Computed values

crystal, case, functional, remark, Bader charge of Hf (ground state) [e], "Bader charge of Hf (with the core hole, counting its charge) [e]"
clean m-HfO2(-111), "surface Hf atom (bonded to 6 O, and to N of the adsorbate; 1.2 Å below the adsorbate-free surface's top heavy atom) beside reacted SiH2(NHtBu)2 (split into C4H12NSi (on Hf and O) and C4H10N (on Hf)), surface coverage 0.76 nm⁻²", r2SCAN on r2SCAN+rVV10 geometries, other products may be lower, 2.60, 2.71